DFT results

VTe₄O₁₂ in P1 by r²SCAN shifted to the HSE06 gap -> RI at 589 nm (vibration direction 48° from a) 2.10, index of refraction at 589 nm for light polarized 39° from the c-axis 2.20, refractive index at 589 nm in a direction 35° from the b axis 2.37